Relaxed structures from a DFT study of these cases:
- an O vacancy with added F near the interface of Al-doped HfO2/SiO2 on Si(001)
- an O vacancy near the interface of Al-doped HfO2/SiO2 on Si(001)

They can include metastable forms and reference structures, such as a clean host or a free molecule. Learned potentials proposed many of the starting structures, and made any amorphous part.

A periodic cell (Al4FH4Hf30O129Si122, charge -1), relaxed in r2SCAN:
290
Lattice="10.8885 0 0 0 10.8885 0 1.0586 -0.7859 38.2747" pbc="T T T"
O 2.986 2.783 0.151
Si 9.412 9.184 0.257
Si 1.972 1.533 0.397
Si 6.476 0.756 0.536
Si 9.967 4.236 0.459
Si 1.237 6.496 0.503
Si 4.12 3.84 0.629
Si 7.263 6.908 0.553
Si 4.826 9.923 0.625
Si 0.242 2.596 1.664
Si 0.117 8.126 1.72
Si 8.333 10.764 1.676
Si 5.66 2.575 1.828
Si 2.894 5.422 1.813
Si 8.429 5.355 1.839
Si 5.702 8.119 1.821
Si 3.014 10.837 1.783
Si 9.731 1.259 3.021
Si 1.569 9.457 3.048
Si 1.56 3.974 3.129
Si 7.036 3.977 3.128
Si 4.288 6.77 3.133
Si 4.284 1.294 3.242
Si 9.736 6.761 3.192
Si 7.075 9.428 3.199
Si 0.213 -0.071 4.426
Si 5.679 -0.088 4.53
Si 8.411 2.624 4.46
Si 2.914 2.664 4.542
Si 0.222 5.361 4.492
Si 5.66 5.37 4.465
Si 2.916 8.12 4.475
Si 8.39 8.081 4.573
Si 1.584 6.731 5.841
Si 1.548 1.28 5.855
Si 7.042 1.294 5.852
Si 4.305 4.029 5.852
Si 9.74 4.004 5.851
Si 7.001 6.714 5.882
Si 4.284 9.454 5.87
Si 9.772 9.468 5.851
Si 2.924 -0.066 7.227
Si 8.399 -0.068 7.2
Si 0.206 2.651 7.223
Si 5.665 2.658 7.201
Si 2.952 5.387 7.204
Si 8.378 5.357 7.231
Si 0.221 8.089 7.204
Si 5.64 8.088 7.233
Si 4.305 1.305 8.581
Si 9.734 1.282 8.577
Si 1.595 4.023 8.562
Si 7.009 4.002 8.587
Si 4.283 6.729 8.595
Si 9.743 6.744 8.587
Si 1.557 9.446 8.575
Si 7.026 9.474 8.563
Si 5.682 -0.052 9.943
Si 11.076 -0.089 9.935
Si 8.363 2.623 9.93
Si 2.938 2.664 9.944
Si 5.651 5.37 9.941
Si 11.139 5.388 9.93
Si 2.916 8.099 9.932
Si 8.371 8.123 9.941
Si 9.762 3.984 11.218
Si 1.564 1.264 11.265
Si 4.306 4.016 11.323
Si 1.583 6.763 11.338
Si 6.989 6.768 11.28
Si 4.29 9.463 11.253
Si 9.706 9.484 11.349
Si 7.038 1.289 11.361
Si 8.422 5.383 12.512
Si 2.953 -0.07 12.615
Si 11.063 2.595 12.604
Si 5.674 2.665 12.701
Si 2.981 5.412 12.684
Si 5.591 8.119 12.658
Si 11.087 8.135 12.691
Si 8.358 -0.072 12.793
Si 1.563 3.992 13.868
Si 7.068 4.118 13.936
Si 4.3 1.272 14.022
Si 9.691 6.734 13.958
Si 1.6 9.484 14.027
Si 9.748 1.308 14.145
Si 4.309 6.749 14.139
Si 6.912 9.444 14.103
Si 2.761 2.534 15.235
Si 10.903 5.136 15.166
Si 6.234 5.888 15.243
Si 7.894 7.62 15.178
Si 8.607 3.033 15.313
Si 0.611 0.251 15.372
Si 3.053 8.284 15.45
Si 5.27 10.542 15.459
O 9.787 4.087 15.729
O 1.661 1.436 15.766
O 4.168 9.401 15.884
H 3.378 3.209 16.403
O 0.831 5.667 16.453
H 8.269 7.944 16.572
O 7.858 2.69 16.718
O 6.122 5.405 16.8
O 2.354 7.726 16.826
O 11.216 10.458 16.826
O 5.694 0.334 16.863
Si 1.213 6.794 17.533
O 9.838 1.5 17.874
O 10.772 7.643 17.873
Si 10.604 0.126 18.217
Si 8.386 2.143 18.152
O 4.014 5.109 18.236
Si 5.565 5.541 18.306
Si 6.054 0.137 18.444
O 7.37 1.038 18.671
O 6.431 9.479 18.686
O 9.577 9.866 18.698
O 1.702 6.04 18.872
O 5.753 7.031 18.874
O 8.303 7.631 18.923
Si 9.778 8.279 18.979
O 8.543 3.267 19.298
O 6.307 4.52 19.294
O 0.791 0.43 19.389
Si 2.917 5.105 19.427
Si 6.822 8.108 19.431
O 4.909 0.621 19.461
O 2.456 3.565 19.743
Si 7.515 4.081 20.252
O 10.426 8.129 20.439
O 3.542 5.793 20.743
O 8.345 5.361 20.826
Si 11.44 0.942 20.942
O 6.808 8.23 21.034
O 9.765 1.107 21.066
Si 2.175 2.829 21.192
O 7.043 0.268 21.285
Hf 5.023 0.71 21.454
O 6.88 3.215 21.474
O 3.471 2.052 21.843
O 0.853 -0.375 21.908
Si 8.492 0.541 21.889
O 1.858 7.918 22.115
O 1.977 4.12 22.199
Hf 10.891 8.736 22.223
O 4.049 10.102 22.16
Si 9.034 5.672 22.258
O 10.558 5.277 22.443
Hf 2.84 6.277 22.517
Al 7.67 8.518 22.477
O 8.942 9.895 22.515
O 8.968 7.291 22.668
F 11.22 2.429 23.219
O 8.228 1.373 23.279
O 8.129 4.8 23.324
O 5.475 1.445 23.38
O 4.098 7.526 23.419
Hf 6.851 2.955 23.469
Al 0.713 4.262 23.499
Hf 2.897 9.352 23.523
O 6.949 8.944 24.029
O 1.748 5.706 24.173
O 0.75 8.77 24.196
O 5.098 3.758 24.345
Hf 3.774 2.074 24.439
O 2.592 0.365 24.507
Hf 8.414 -0.314 24.747
O 2.111 3.264 24.837
O 10.215 0.438 24.851
O 10.371 3.964 24.878
Hf 5.472 7.833 25.147
Hf 8.703 5.101 25.327
O 6.849 6.166 25.264
O 3.897 9.258 25.311
Hf 11.153 2.063 25.352
O 7.501 3.416 25.419
O 4.235 6.221 25.767
O 7.485 0.854 25.895
Hf 2.405 5.149 26.031
O 9.982 6.444 26.045
Hf 11.024 8.206 26.001
Hf 5.626 4.717 26.137
O 9.181 9.219 26.123
O 4.284 1.457 26.285
Hf 2.943 -0.179 26.619
O 1.498 1.439 26.808
O 3.837 4.015 26.946
O 1.562 6.853 26.855
O 6.071 8.461 26.925
O 1.394 9.419 27.027
O 10.027 2.261 27.143
Hf 8.03 2.266 27.204
O 0.942 4.359 27.292
O 8.603 4.622 27.407
O 6.211 3.239 27.6
O 6.079 5.87 27.869
Hf 10.373 5.689 28.047
O 10.405 7.871 28.129
Hf 8.906 9.392 28.131
O 3.729 9.11 28.161
O 7.921 0.361 28.337
Hf 4.345 2.448 28.285
O 3.088 0.765 28.507
Hf 0.872 2.575 28.469
Hf 5.509 7.692 28.644
Hf 1.907 7.999 28.579
O 3.57 6.684 28.934
O 10.348 -0.512 28.986
O 2.668 3.309 29.173
Hf 7.032 4.724 29.174
O 7.717 8.294 29.259
O 5.38 0.955 29.484
O 7.876 2.832 29.469
O 10.693 3.997 29.531
O 0.928 6.366 29.603
O 8.922 5.818 29.716
O 5.098 3.989 29.78
Hf 3.813 -0.546 29.857
Hf 7.348 1.058 30.076
Hf 3.42 5.051 30.094
O 1.823 9.468 30.115
O 0.874 1.56 30.329
O 6.455 6.369 30.418
O 5.052 8.726 30.408
Al 8.088 7.144 30.667
Hf 10.996 -0.339 30.777
Hf 10.899 5.269 31.049
O 8.894 0.159 31.127
O 1.935 4.712 31.514
O 3.97 6.14 31.711
O 3.793 -0.062 31.77
O 6.545 0.313 31.838
Al 1.241 2.291 31.916
O 9.476 6.626 31.999
O 7.481 8.263 31.957
Hf 5.409 7.601 32.162
O 10.131 9.168 32.203
O 10.823 3.47 32.423
O 0.945 7.03 32.525
Si 5.122 -0.012 32.644
O 11.469 0.722 32.646
O 2.741 2.454 32.739
Hf 7.971 10.017 32.718
Si 10.397 7.696 32.86
O 7.281 3.456 33.14
Hf 2.552 5.971 33.224
O 6.228 6.05 33.166
O 5.63 9.443 33.204
O 3.513 7.958 33.336
O 5.099 1.34 33.521
O 9.151 1.425 33.624
O 4.693 3.906 33.56
Si 6.183 4.566 33.73
Si 3.952 2.467 33.763
Si 10.688 0.96 34.048
Si 10.927 3.733 34.086
Si 8.279 2.725 34.218
O 1.046 4.93 34.263
O 10.111 7.976 34.462
O 9.388 3.856 34.624
O 3.469 -0.466 34.671
O 7.6 -0.483 34.664
O 11.383 2.268 34.711
Si 3.214 8.825 34.683
O 10.679 -0.353 34.973
O 3.486 5.826 34.992
O 1.633 8.605 34.982
O 3.537 2.096 35.305
O 6.623 4.627 35.278
O 7.442 2.049 35.419
Si 11.019 8.992 35.399
Si 7.068 0.507 35.823
Si 3.886 0.598 35.852
O 4.053 8.197 35.916
O 5.47 0.413 36.18
Si 3.907 6.623 36.304
Si 6.368 4.946 36.811
O 5.298 6.138 36.973
O 10.847 8.877 37.001
O 2.914 0.211 37.115
O 7.86 0.225 37.218
H 10.36 2.902 37.523
O 5.838 3.61 37.532
O 7.747 5.398 37.493
O 2.795 6.514 37.467
H 5.594 8.809 37.49
O 1.253 4.562 38.248
O 9.381 7.221 38.257

A periodic cell (Al4FH4Hf30O129Si122, charge +1), relaxed in r2SCAN:
290
Lattice="10.8885 0 0 0 10.8885 0 1.0586 -0.7859 38.2747" pbc="T T T"
O 2.979 2.797 0.124
Si 9.396 9.197 0.288
Si 1.952 1.559 0.397
Si 9.955 4.251 0.453
Si 1.218 6.504 0.522
Si 7.253 6.923 0.535
Si 6.457 0.772 0.566
Si 4.814 9.938 0.63
Si 4.098 3.85 0.653
Si 0.226 2.615 1.664
Si 0.101 8.135 1.735
Si 8.317 10.78 1.692
Si 2.993 -0.037 1.772
Si 5.639 2.589 1.847
Si 2.872 5.431 1.829
Si 8.411 5.368 1.826
Si 5.689 8.125 1.81
Si 9.721 1.275 3.022
Si 1.556 9.473 3.045
Si 1.54 3.983 3.139
Si 7.025 3.994 3.126
Si 4.278 6.783 3.13
Si 4.261 1.3 3.245
Si 9.715 6.767 3.193
Si 7.057 9.433 3.199
Si 0.202 -0.057 4.422
Si 5.662 -0.08 4.527
Si 8.4 2.641 4.455
Si 2.899 2.674 4.546
Si 0.204 5.373 4.495
Si 5.65 5.385 4.46
Si 2.906 8.136 4.466
Si 8.376 8.092 4.572
Si 7.03 1.308 5.84
Si 4.297 4.042 5.843
Si 9.725 4.014 5.849
Si 1.576 6.747 5.831
Si 9.762 9.481 5.842
Si 1.533 1.288 5.855
Si 6.988 6.725 5.88
Si 4.27 9.463 5.865
Si 2.912 -0.057 7.22
Si 8.391 -0.051 7.186
Si 5.658 2.672 7.19
Si 11.082 2.661 7.218
Si 2.948 5.406 7.19
Si 8.366 5.369 7.225
Si 0.215 8.104 7.192
Si 5.628 8.1 7.225
Si 1.59 4.04 8.537
Si 7.018 9.49 8.54
Si 4.296 1.318 8.56
Si 9.722 1.294 8.573
Si 7 4.014 8.581
Si 4.279 6.74 8.59
Si 9.739 6.756 8.568
Si 1.55 9.456 8.571
Si 11.071 -0.075 9.927
Si 5.676 -0.035 9.916
Si 8.355 2.64 9.925
Si 2.933 2.686 9.914
Si 5.649 5.383 9.94
Si 11.136 5.397 9.906
Si 2.91 8.106 9.925
Si 8.366 8.14 9.909
Si 1.559 1.301 11.238
Si 9.766 4.003 11.204
Si 4.291 9.48 11.226
Si 7.019 1.305 11.342
Si 4.295 4.022 11.309
Si 1.579 6.756 11.323
Si 7.006 6.787 11.261
Si 9.696 9.489 11.323
Si 8.45 5.415 12.503
Si 2.963 -0.023 12.566
Si 11.066 2.623 12.598
Si 5.603 8.138 12.62
Si 5.66 2.681 12.693
Si 2.966 5.396 12.68
Si 11.073 8.126 12.656
Si 8.347 -0.059 12.752
Si 1.561 3.986 13.915
Si 7.075 4.145 13.892
Si 1.598 9.51 13.92
Si 4.287 1.289 14.026
Si 9.725 6.737 13.99
Si 9.72 1.325 14.105
Si 4.322 6.751 14.08
Si 6.922 9.463 14.069
Si 10.912 5.123 15.236
Si 6.259 5.924 15.185
Si 7.908 7.653 15.154
Si 0.568 0.219 15.281
Si 2.716 2.482 15.277
Si 8.59 3.056 15.279
Si 3.059 8.32 15.299
Si 5.273 10.539 15.415
O 1.606 1.37 15.813
O 9.777 4.073 15.778
O 4.163 9.403 15.821
H 3.312 3.122 16.477
O 0.82 5.607 16.584
O 2.279 7.798 16.644
H 8.237 7.969 16.567
O 7.774 2.699 16.656
O 11.088 10.369 16.748
O 6.201 5.451 16.76
O 5.672 0.259 16.869
Si 1.253 6.874 17.465
O 9.41 1.15 17.835
O 10.771 7.682 17.837
Si 10.571 0.117 18.096
Si 8.159 2.147 18.114
Si 5.68 5.695 18.249
O 4.141 5.209 18.259
Si 5.906 0.158 18.467
O 5.783 7.241 18.713
O 6.926 1.382 18.773
O 6.694 9.667 18.792
O 1.913 6.419 18.868
O 8.351 7.698 19.008
Si 9.897 8.056 19.116
O 8.58 3.258 19.212
O 9.983 9.777 19.196
O 0.643 0.624 19.334
O 6.514 4.827 19.31
O 4.633 0.334 19.433
Si 3.027 5.381 19.404
Si 6.85 8.209 19.44
O 2.301 3.946 19.686
Si 7.652 4.147 20.199
Si 10.651 -0.083 20.52
O 10.547 7.583 20.484
O 8.673 5.276 20.808
O 3.747 5.884 20.772
O 9.37 0.829 20.897
O 6.725 8.185 21.049
Si 2.147 3.212 21.106
O 6.645 0.326 21.303
F 0.702 2.546 21.275
Hf 4.651 0.686 21.397
O 3.262 2.131 21.413
O 6.911 3.356 21.414
O 11.289 9.923 21.659
Si 8.108 0.489 21.863
O 3.777 10.081 22.244
O 2.088 4.378 22.257
Si 9.101 5.703 22.291
O 2.086 7.649 22.295
Hf 11.028 8.013 22.341
Al 7.528 8.484 22.532
O 8.585 9.932 22.534
Hf 3.278 6.159 22.649
O 10.696 5.68 22.68
O 8.886 7.311 22.667
O 8.039 1.423 23.202
O 5.168 1.628 23.339
O 8.182 4.807 23.285
Hf 6.721 3.027 23.368
Al 0.899 4.46 23.647
O 4.37 7.53 23.603
Hf 2.962 9.228 23.759
O 6.927 8.888 24.144
O 5.057 3.96 24.269
O 0.84 8.68 24.252
O 2.041 5.679 24.383
O 1.923 3.008 24.468
Hf 8.509 -0.27 24.639
O 10.288 0.568 24.581
O 10.378 3.786 24.579
O 2.732 0.271 24.678
Hf 3.775 2.147 24.772
Hf 8.761 5.053 25.279
O 6.945 6.144 25.326
Hf 11.175 2.061 25.411
O 7.439 3.406 25.356
Hf 5.635 7.863 25.352
O 3.998 9.168 25.529
O 10.204 6.326 25.681
O 7.561 0.831 25.856
O 9.26 9.327 26.013
O 4.341 6.275 26.059
Hf 10.958 8.181 26.078
Hf 5.716 4.68 26.153
Hf 2.529 5.297 26.252
O 4.442 1.255 26.478
O 3.835 3.721 26.582
Hf 2.993 -0.26 26.744
O 1.624 1.464 26.793
O 0.958 4.254 27.111
O 1.44 6.8 27.095
O 6.421 8.506 27.134
Hf 8.049 2.198 27.196
O 10.065 2.186 27.164
O 1.421 9.312 27.16
O 8.699 4.6 27.327
O 6.238 3.208 27.597
O 9.839 7.605 27.814
O 6.13 5.811 27.924
Hf 10.416 5.634 28.019
Hf 8.575 9.212 28.017
O 7.895 0.334 28.335
Hf 4.414 2.343 28.34
O 3.839 9.047 28.255
Hf 0.977 2.573 28.476
O 3.044 0.745 28.627
Hf 2.029 7.974 28.725
Hf 5.622 7.634 28.801
O 3.573 6.545 29.015
O 2.766 3.383 29.084
O 10.131 9.907 29.054
Hf 7.08 4.658 29.233
O 7.958 2.781 29.427
O 7.608 8.223 29.435
O 5.39 0.894 29.5
O 10.846 4.079 29.456
O 11.583 6.611 29.625
O 8.885 5.707 29.804
O 5.207 3.827 29.852
Hf 3.844 -0.576 29.952
Hf 7.383 1.037 30.099
O 1.852 9.463 30.148
O 11.675 1.496 30.261
Hf 3.597 4.981 30.262
O 6.416 6.273 30.464
O 5.017 8.647 30.518
Hf 10.886 -0.444 30.73
Al 8.056 7.05 30.803
O 8.888 0.176 31.139
Hf 10.9 5.334 31.061
O 1.946 4.84 31.441
O 3.791 -0.081 31.833
O 6.531 0.287 31.843
O 4.013 6.147 31.824
Al 1.177 2.177 31.888
O 9.44 6.595 32.066
O 7.45 8.226 32.055
O 10.063 9.148 32.223
O 10.847 3.458 32.339
Hf 5.397 7.628 32.32
O 0.902 7.052 32.526
O 11.422 0.645 32.611
O 2.722 2.466 32.614
Si 5.123 0.011 32.705
Hf 7.947 10.012 32.777
Si 10.353 7.693 32.911
O 7.237 3.446 33.127
O 6.249 6.05 33.223
Hf 2.528 6.023 33.266
O 5.641 9.482 33.291
O 3.492 8.008 33.368
O 5.091 1.408 33.486
O 4.636 3.941 33.506
O 9.123 1.416 33.584
Si 3.898 2.495 33.705
Si 6.149 4.551 33.748
Si 10.652 0.932 34.02
Si 10.921 3.714 34.015
Si 8.259 2.724 34.194
O 1.035 4.914 34.198
O 9.386 3.856 34.539
O 10.082 7.976 34.501
O 11.382 2.249 34.622
O 7.593 -0.462 34.692
O 3.454 -0.426 34.665
Si 3.179 8.871 34.724
O 10.63 -0.354 34.969
O 3.457 5.871 35.007
O 1.597 8.632 34.978
O 3.467 2.127 35.236
O 6.565 4.566 35.292
O 7.463 2.061 35.418
Si 10.989 9.005 35.437
Si 7.051 0.538 35.852
Si 3.848 0.655 35.85
O 4.022 8.233 35.94
O 5.44 0.485 36.143
Si 3.894 6.655 36.334
Si 6.358 4.955 36.824
O 5.302 6.166 36.945
O 10.842 8.908 37.028
O 2.877 0.258 37.097
O 7.827 0.249 37.239
H 10.358 2.914 37.511
O 7.751 5.427 37.453
O 2.789 6.531 37.488
H 5.61 8.847 37.483
O 5.834 3.639 37.569
O 1.241 4.578 38.236
O 9.371 7.24 38.244

A periodic cell (Al4FH4Hf30O129Si122, charge +1), relaxed in r2SCAN:
290
Lattice="10.8885 0 0 0 10.8885 0 1.0586 -0.7859 38.2747" pbc="T T T"
O 2.981 2.789 0.119
Si 9.404 9.181 0.31
Si 1.954 1.55 0.393
Si 9.95 4.247 0.458
Si 1.217 6.494 0.531
Si 7.254 6.916 0.541
Si 6.46 0.759 0.573
Si 4.811 9.931 0.638
Si 4.098 3.838 0.666
Si 0.222 2.606 1.66
Si 8.317 10.769 1.703
Si 2.868 5.42 1.838
Si 8.406 5.361 1.835
Si 0.101 8.121 1.754
Si 5.683 8.115 1.815
Si 2.987 10.845 1.776
Si 5.637 2.575 1.856
Si 9.714 1.273 3.029
Si 1.528 3.975 3.143
Si 7.014 3.99 3.135
Si 4.267 6.779 3.139
Si 1.549 9.471 3.057
Si 9.705 6.758 3.207
Si 7.048 9.426 3.207
Si 4.251 1.292 3.253
Si 0.191 -0.059 4.431
Si 5.65 -0.087 4.536
Si 8.389 2.637 4.464
Si 0.192 5.364 4.505
Si 5.637 5.381 4.469
Si 2.895 8.132 4.478
Si 2.887 2.668 4.552
Si 8.363 8.086 4.583
Si 7.014 1.305 5.849
Si 1.558 6.745 5.841
Si 9.746 9.481 5.85
Si 1.518 1.289 5.864
Si 4.279 4.041 5.852
Si 9.709 4.013 5.862
Si 6.971 6.723 5.89
Si 4.255 9.462 5.878
Si 2.894 -0.056 7.232
Si 8.372 -0.053 7.196
Si 5.639 2.672 7.199
Si 11.065 2.66 7.229
Si 2.927 5.403 7.201
Si 8.347 5.368 7.237
Si 5.61 8.098 7.238
Si 11.082 8.104 7.202
Si 4.274 1.323 8.573
Si 9.699 1.297 8.58
Si 1.565 4.043 8.552
Si 6.975 4.017 8.591
Si 4.254 6.742 8.6
Si 9.712 6.762 8.581
Si 1.525 9.46 8.579
Si 6.998 9.491 8.554
Si 11.042 -0.073 9.936
Si 5.653 -0.032 9.926
Si 8.33 2.642 9.931
Si 2.909 2.69 9.931
Si 11.108 5.406 9.917
Si 2.883 8.111 9.932
Si 8.338 8.141 9.933
Si 5.621 5.387 9.95
Si 1.53 1.3 11.247
Si 9.729 4.015 11.21
Si 4.264 9.485 11.233
Si 4.266 4.035 11.325
Si 1.545 6.772 11.332
Si 6.964 6.792 11.285
Si 9.666 9.497 11.343
Si 6.997 1.308 11.352
Si 8.404 5.413 12.521
Si 2.932 -0.032 12.575
Si 11.033 2.634 12.591
Si 5.558 8.149 12.649
Si 5.636 2.685 12.696
Si 2.934 5.423 12.689
Si 11.044 8.14 12.677
Si 8.313 -0.054 12.776
Si 1.521 4.009 13.898
Si 7.029 4.144 13.922
Si 4.255 1.296 14.014
Si 9.672 6.753 13.992
Si 1.57 9.521 13.953
Si 9.698 1.345 14.102
Si 4.26 6.782 14.12
Si 6.874 9.473 14.103
Si 2.703 2.523 15.247
Si 10.866 5.14 15.216
Si 6.187 5.921 15.206
Si 7.851 7.645 15.176
Si 0.556 0.265 15.281
Si 8.561 3.055 15.295
Si 3 8.342 15.393
Si 5.22 10.569 15.443
O 1.604 1.415 15.786
O 9.735 4.096 15.771
O 4.117 9.433 15.89
H 3.313 3.17 16.436
O 0.782 5.633 16.55
H 8.188 7.959 16.585
O 7.795 2.672 16.698
O 11.082 10.415 16.71
O 6.061 5.434 16.776
O 2.222 7.813 16.751
O 5.626 0.371 16.865
Si 1.136 6.875 17.499
O 9.765 1.483 17.885
O 10.643 7.637 17.861
Si 10.47 0.061 18.08
Si 8.309 2.142 18.127
O 3.946 5.125 18.232
Si 5.503 5.571 18.262
Si 5.968 0.165 18.433
O 9.426 9.847 18.622
O 7.274 1.08 18.72
O 6.356 9.512 18.688
O 1.718 6.302 18.909
O 5.629 7.057 18.866
O 8.183 7.628 19.02
Si 9.652 8.275 18.954
O 0.678 0.253 19.309
O 8.501 3.272 19.276
O 6.256 4.564 19.267
Si 2.849 5.265 19.39
Si 6.684 8.137 19.442
O 4.818 0.625 19.474
O 2.183 3.784 19.726
Si 7.474 4.111 20.191
O 10.355 8.195 20.414
Si 11.086 0.441 20.817
O 8.343 5.38 20.753
O 3.548 5.723 20.784
O 9.539 0.903 20.913
O 6.584 8.267 21.047
F 0.936 1.964 21.227
Si 2.242 3.171 21.199
O 6.832 0.2 21.349
Hf 4.858 0.772 21.445
O 6.842 3.286 21.451
O 3.46 2.275 21.616
Si 8.294 0.491 21.863
O 0.639 10.266 21.898
Si 8.923 5.844 22.169
O 1.899 7.809 22.164
O 3.817 10.214 22.166
O 1.737 4.213 22.299
O 10.557 5.864 22.321
Hf 10.83 8.331 22.271
Al 7.436 8.64 22.482
Hf 3.064 6.342 22.58
O 8.736 7.423 22.562
O 8.783 9.933 22.595
O 8.211 1.462 23.169
O 8.198 4.866 23.258
O 5.376 1.553 23.398
Hf 6.839 3.017 23.425
Al 11.464 4.887 23.496
O 4.221 7.62 23.491
Hf 2.889 9.383 23.652
O 6.794 8.935 24.075
O 1.928 5.813 24.244
O 0.841 8.858 24.212
O 5.159 3.855 24.362
O 10.436 3.922 24.539
O 2.781 0.378 24.646
O 10.46 0.837 24.625
Hf 8.783 -0.119 24.658
Hf 3.948 2.105 24.81
O 2.234 3.232 24.858
O 10.208 6.527 24.99
Hf 8.734 5.239 25.258
O 6.927 6.205 25.321
Hf 5.559 7.913 25.278
O 7.559 3.477 25.372
O 3.925 9.203 25.447
Hf 11.328 2.329 25.523
O 7.685 0.903 25.814
O 4.299 6.203 25.925
Hf 11.013 8.089 25.953
O 9.395 9.385 25.993
Hf 2.531 5.071 26.06
Hf 5.752 4.699 26.187
O 4.502 1.219 26.524
Hf 2.988 -0.27 26.738
O 3.959 3.754 26.77
O 1.634 1.37 26.855
O 1.381 6.617 27.023
O 0.984 4.113 27.089
O 6.388 8.474 27.073
O 1.479 9.21 27.117
Hf 8.155 2.25 27.172
O 10.15 2.192 27.239
O 8.854 4.641 27.251
O 6.334 3.209 27.618
O 9.771 7.389 27.553
O 6.185 5.793 27.942
Hf 8.65 9.117 27.965
Hf 10.541 5.524 28.093
O 3.87 9.022 28.214
O 8.026 0.257 28.287
Hf 4.49 2.33 28.376
Hf 1.082 2.448 28.561
Hf 2.06 7.909 28.65
O 3.075 0.742 28.659
Hf 5.653 7.619 28.765
O 3.617 6.528 29.009
O 10.192 9.613 29.1
O 2.814 3.326 29.165
Hf 7.103 4.619 29.272
O 8.024 2.74 29.416
O 7.65 8.139 29.377
O 5.471 0.828 29.459
O 10.958 4.017 29.512
O 11.592 6.598 29.623
O 8.943 5.637 29.83
O 5.258 3.796 29.878
Hf 3.877 10.258 29.928
Hf 7.463 0.964 30.032
O 1.913 9.375 30.116
O 11.696 1.368 30.292
Hf 3.642 4.97 30.264
O 6.462 6.226 30.49
O 5.078 8.621 30.491
Hf 10.923 -0.579 30.752
Al 8.102 7.004 30.795
O 8.956 0.092 31.096
Hf 10.953 5.296 31.112
O 2.001 4.848 31.452
O 3.849 -0.096 31.798
O 6.603 0.299 31.819
O 4.061 6.135 31.822
Al 1.204 2.076 31.912
O 7.499 8.203 32.024
O 9.469 6.544 32.095
O 10.903 3.397 32.331
Hf 5.447 7.606 32.307
O 10.094 9.094 32.272
O 0.928 7.011 32.545
O 11.453 0.552 32.635
O 2.75 2.422 32.603
Si 5.184 0.013 32.663
Hf 7.975 9.987 32.774
Si 10.377 7.635 32.955
O 7.264 3.435 33.133
O 6.277 6.041 33.247
O 5.702 9.48 33.246
Hf 2.581 6.003 33.274
O 3.537 7.991 33.368
O 5.131 1.397 33.463
O 4.655 3.928 33.489
O 9.149 1.375 33.562
Si 3.93 2.472 33.691
Si 6.171 4.535 33.757
Si 10.668 0.872 34.03
Si 10.968 3.66 34.01
Si 8.29 2.692 34.18
O 1.08 4.864 34.18
O 9.43 3.813 34.519
O 10.114 7.912 34.543
O 11.413 2.19 34.616
O 7.62 -0.491 34.69
O 3.489 -0.445 34.656
Si 3.207 8.856 34.722
O 10.62 -0.401 34.992
O 3.48 5.851 35.021
O 1.621 8.622 34.964
O 3.502 2.108 35.221
O 6.563 4.533 35.305
O 7.503 2.03 35.409
Si 11.015 8.966 35.461
Si 3.875 0.637 35.845
Si 7.079 0.512 35.853
O 4.037 8.216 35.945
O 5.467 0.47 36.133
Si 3.908 6.641 36.351
Si 6.369 4.939 36.837
O 5.315 6.152 36.957
O 2.896 0.246 37.088
O 10.888 8.874 37.051
O 7.843 0.226 37.243
H 10.351 2.917 37.513
O 7.765 5.42 37.451
O 2.796 6.521 37.496
H 5.61 8.843 37.489
O 5.849 3.626 37.588
O 1.234 4.576 38.238
O 9.369 7.237 38.25
